Within B2GP-PLYP-D3(BJ)//ωB97X-D3(BJ), the loss of Cl⁻ from InCl2(OSiH3) on gas-phase electron attachment to leave neutral InCl(OSiH3) (remark: not checked against measurements) is found to have a thermodynamic energy threshold E_thr at 0 K of 0.11 eV.
An O atom (neighbours Zn at 1.97 Å (which has 4 O), In at 2.09 Å (5 O), In at 2.20 Å (6 O), In at 2.20 Å (6 O)) in amorphous In-Ga-Zn oxide (In:Ga:Zn = 10:1:1) (defect-free, quenched sample 2) was studied in DFT-r2SCAN (remark: not checked against measurements; a learned potential made the glass), where its initial-state O 1s binding energy relative to the average for oxygen in the defect-free film equals 0.57 eV.
One impact of a neutral 15 eV He atom on bare W(100) (incident along the normal, on a line that passes 1.18 Å from W at the top and 1.37 Å from W 1.5 Å below the top, slab at 0 K) was studied in r²SCAN molecular dynamics (remark: one trajectory, not a mean), where its maximum He penetration depth (measured from the highest target atom, negative above it) equals 3.15 Å, its minimum projectile–W distance along the trajectory equals 1.24 Å and its peak recoil kinetic energy of any single W atom in the slab equals 2.03 eV.
The metal atom (of those within 4 Å) whose 1s level changes most at interstitial H (charge +1) in amorphous phase of In-Ga-Zn-O with 1:3:2 cation stoichiometry was studied in LAK on r²SCAN geometries (remark: such values missed their lab check; a learned potential made the glass), where its absolute ⁶⁷Zn C_Q (mean of 10 sites where that metal is Zn) equals 32.7 MHz, its minimum magnitude of the ⁶⁷Zn quadrupolar coupling constant C_Q over 10 sites where that atom is Zn equals 18.6 MHz, its 10-site maximum of the magnitude of C_Q = eQV_zz/h for Zn-67 where the atom in question is Zn equals 52.7 MHz, its ⁶⁷Zn C_Q magnitude std. dev. (1σ, 10 Zn sites) equals 11.4 MHz, its magnitude of the ⁷¹Ga quadrupole coupling constant C_Q, averaged over 8 sites where the metal is Ga equals 17.8 MHz and its ⁷¹Ga QCC magnitude (C_Q), min. of 8 sites where the metal is Ga equals 5.7 MHz.
gaseous BCl(NMe2)2 (name: chlorobis(dimethylamino)borane) was studied in binary-encounter-Bethe (BEB) theory on Hartree-Fock orbitals with an ωB97M-V threshold (remark: not checked against measurements), where its total ionisation cross section σ_ion for 10 eV electrons equals 0.318 Å², its total ionisation cross section σ_ion for 12 eV electrons equals 0.836 Å², its total ionisation cross section σ_ion for 15 eV electrons equals 2.33 Å², its total ionisation cross section σ_ion for 20 eV electrons equals 6.49 Å², its total ionisation cross section σ_ion for 30 eV electrons equals 12.9 Å² and its total ionisation cross section σ_ion for 50 eV electrons equals 18.6 Å².
Within r²SCAN+rVV10 on rescaled r²SCAN geometries, an interstitial B atom in CoAl (cobalt aluminide) in Pm-3m (minimum-energy position, 2 Co and 4 Al around B, α-B (rhombohedral) as the reservoir) (remark: not checked against measurements; run without spin, though r2SCAN would give the crystal moments) is found to have a heat of solution without zero-point correction of 3.49 eV.
gaseous GaCl3(NMe3)⁻ (doublet, anion of: trichloro(trimethylamine)gallium) was studied in ωB97X-D3(BJ), where its zero-point vibrational energy equals 3.456 eV.
A Zn atom (neighbours O at 1.91, 1.92, 2.01 and 2.04 Å; nearest metal Zn at 2.73 Å; 3.79 Å from the defect) at interstitial H (charge +1; as a hydroxyl; nearest metals Ga at 2.4 Å, Ga at 2.5 Å, Zn at 2.8 Å, Zn at 2.9 Å and Zn at 3.3 Å) in amorphous Ga-Zn-O with Ga:Zn = 2:1 was studied in LAK on r²SCAN geometries (remark: such values missed their lab check; a learned potential made the glass; includes a lasting rearrangement of the glass), where its ⁶⁷Zn quadrupole coupling constant (C_Q) equals 32.9 MHz and its electric field gradient asymmetry parameter equals 0.25.
A Ga atom (neighbours O at 1.82, 1.84 and 1.88 Å; nearest metal Zn at 3.00 Å; 1.6 Å from the defect) with the most spin in its sphere at an O vacancy (charge +1; the missing O was bonded to 1 Ga and 2 Zn; nearest metals Ga at 1.6 Å, Zn at 2.0 Å, Zn at 2.4 Å, Ga at 2.7 Å and Ga at 2.7 Å) in melt-quenched amorphous InGaZnO4 (quench rate 270 K/ps) was studied in HSE06 on r²SCAN geometries (remark: a learned potential made the glass; this form is never the stable one in HSE06), where its spin-up minus spin-down s-electron count in the atomic PAW sphere equals 0.104 electrons, its p component of the local spin magnetization in the PAW sphere equals 0.106 electrons and its d spin density integrated over the atom's PAW sphere equals 0.011 electrons.
Within DFT-r2SCAN, an O atom (neighbours In at 2.08 Å (which has 6 O), In at 2.10 Å (5 O), In at 2.14 Å (5 O); 2.88 Å from the defect) at an O vacancy (charge 0; the missing O was bonded to 3 In; nearest metals In at 1.6 Å, In at 2.0 Å, In at 2.3 Å, In at 3.6 Å and In at 3.6 Å) in amorphous In-Zn-O with In:Zn = 2:1 (remark: such values missed their lab check; a learned potential made the glass; it may ionize in a larger cell) is found to have a ¹⁷O quadrupole coupling C_Q (eQV_zz/h) of 5.68 MHz and an electric field gradient asymmetry parameter of 0.37.
polar orthorhombic (Pca21) Hf0.5Zr0.5O2 with V on 6.25% of the cation sites and N on 3.12% of the anion sites (stress-free, one quasi-random Hf15Zr15V2O62N2 cell, single domain, axis 1 the long one and 3 along the polarization as counted from fluorite) was studied in DFT-PBEsol (remark: not checked against measurements), where its elastic constant C44 equals 79 GPa, its elastic constant C55 equals 72 GPa and its elastic constant C66 equals 113 GPa.
the gas-phase dissociative electron attachment e⁻ + MoO2Cl(OMe) → MoO2Cl⁻ + OCH3 was studied in CCSD(T)//ωB97X-D3(BJ) (remark: not checked against measurements; some of this molecule's thresholds have a large triples correction; a ground state's spin is unsure), where its thermodynamic energy threshold E_thr at 0 K equals 1.84 eV.
Within PBEsol on r²SCAN+rVV10 geometries, an unsupported (-111) nanosheet comprising 6 cationic layers of m-HfO2 (P21/c) (bare, doped with 1 Ti for Hf per 44 Å² cell, dopants in the outermost cation layer) (remark: the same calculation in r2SCAN+rVV10 missed its lab check) is found to have a titanium segregation energy E_seg (zero at mid-film, negative = more stable) of -0.242 eV per Ti.
the Ga_Zr defect 1.1 Å beneath the Si-terminated (021) surface of ZrSi2 (axes c < a < b, Ga relaxes off the site) was studied in BEEF-vdW on rescaled rev-vdW-DF2 geometries (remark: the same calculation in rev-vdW-DF2 missed its lab check on pure metals), where its reaction energy of Ga-for-Zr substitution by GaH3 gas, with 3/2 H2(g) and solid Zr as by-products equals 1.37 eV.
Within r²SCAN+rVV10, an inhibitor layer of butylphosphonic acid (bound by BuPO3H2 → BuPO3H2*) on TiN(111) capped by 1 ML O in the next-layer N positions, with one in three O bearing H (lateral cell area 1.62 nm², 0.6 molecules per square nanometre) is found to have a work function (WF) of 3.57 eV.
Within r²SCAN+rVV10//rev-vdW-DF2, the O2 adsorbate on Ru(0001) precovered with ethylcyclopentadienyl at an areal density of 1.9 nm⁻² (1.59 nm² of surface per periodic cell) (remark: the same calculation in rev-vdW-DF2 missed its lab check on clean surfaces; an adsorbed state may be short-lived) is found to have a surface binding energy of the adsorbate, Eb (negative if bound) of -2.55 eV.
Within r²SCAN+rVV10, the reaction 1/2 H2(g) → H(surface) on Ir(111) surface carrying 23.6 adsorbed hydrogen atoms per nm², with no termination before adsorption (simulation cell with a 0.76 nm² cross-section parallel to the surface) (remark: this method missed its lab check) is found to have a cumulative average reaction energy up to this coverage, starting from zero of -0.41 eV and a mean ΔE_rxn from 15.7 nm⁻² up to this coverage of -0.33 eV.
the InSe monolayer supported on a polar α-In2Se3-like Ga2Te3 monolayer (1×1 overlayer on a 1×1 polar substrate strained to fit, tetrahedral side up, substrate P↑ (toward InSe)) was studied in HSE06 on r²SCAN+rVV10 geometries (remark: not checked against measurements), where its E_VBM − E_vac(top) at 0.26 of the way from Γ to M equals -4.434 eV, its VBM weight on layer 1 from the bottom equals 100 %, its VBM weight on layer 2 from the bottom equals 0.00 %, its E_CBM at Γ w.r.t. the vacuum above the top surface equals -4.058 eV, its fraction of the CBM state localized on layer 1 from the bottom equals 12 % and its fraction of the CBM state localized on layer 2 from the bottom equals 88 %.
a-Co20Al80 (melted and then quenched) was studied in r²SCAN on PBEsol geometries (remark: a learned potential made the glass), where its density of states at the Fermi level equals 0.35 states/(eV atom).
the cleavage of the Si–C bond in Si(OH)3-CH2SiH3 (model cluster for SiC or SiCO) by aqueous HF2⁻ (associative pathway, 2 additional explicit waters, etchant concentration 1 mol/L) was studied in ωB97M-V/SMD//B3LYP-D4 (remark: this method missed its lab check; the change with temperature is unreliable), where its maximum Gibbs energy rise from the reactants or any minimum to a later transition state at 80 °C equals 157.7 kJ mol⁻¹ and its decadic logarithm of the Eyring–Polanyi rate per bond in s⁻¹ at 80 °C with etchant at 1 mol dm⁻³ equals -10.5.
Within ωB97X-D3(BJ), gaseous InH3(SMe2)⁺ (doublet, in loosely held pieces, cation of: (dimethyl sulfide)trihydridoindium) (remark: DFT may falsely share the charge between the ion's pieces) is found to have a shortest In–H distance of 1.697 Å and a distance between the indium and sulfur atoms of 3.722 Å.
LuCoGe2 in Cmcm (r2SCAN structure, axes a < c < b) was studied in DFT-HSE06, where its areal ballistic conductance for transport normal to the (001) plane equals 0.728 ×10¹⁵ S/m², its areal ballistic conductance for transport normal to the (100) plane equals 0.603 ×10¹⁵ S/m², its areal ballistic conductance for transport normal to the (010) plane equals 0.289 ×10¹⁵ S/m², its areal ballistic conductance for transport normal to the (110) plane equals 0.593 ×10¹⁵ S/m², its areal ballistic conductance for transport normal to the (101) plane equals 0.670 ×10¹⁵ S/m² and its areal ballistic conductance for transport normal to the (011) plane equals 0.711 ×10¹⁵ S/m².
TaN (tantalum nitride) in Fm-3m (under uniaxial tension along [111], all other stress components relaxed) was studied in DFT-PBEsol (remark: in r2SCAN the structure is unstable, or nearly so, even before it's strained), where its true stress at 15% tensile strain equals 21.6 GPa, its true stress at 17.5% tensile strain equals 28.2 GPa, its true stress at 20% tensile strain equals 36.3 GPa, its true stress at 22.5% tensile strain equals 45.1 GPa, its true stress at 25% tensile strain equals 54.0 GPa and its true stress at 27.5% tensile strain equals 62.5 GPa.
Benzaldehyde adsorbed on non-crystalline Al2O3 with 7.2 surface OH groups per square nanometer (at a gas pressure of 10 Pa, in a 1.11 nm² simulation cell) was studied in transition-state theory on ωB97M-V//r²SCAN+rVV10 (remark: not checked against measurements; one patch of a glass that a learned potential made; the slab has a lower form), where its common logarithm of the fraction of sites occupied by the intact molecule at equilibrium at 250 °C, disregarding reactions equals -2.8.